With PBEsol on HSE06 geometries, we obtain for the (Ga_As + Ga_As) complex in cubic GaAs (charge +1, spin 1/2, about Cs symmetry, nucleus: As with 4 Ga at 2.45 to 2.47 Å, 3.39 Å from the atom with the most spin, mean of 2 alike) (remark: the ground state is unsure) a ⁷⁵As NQCC of 42.9 MHz and an atomic spin population (Voronoi partitioning) of 0.051 electrons.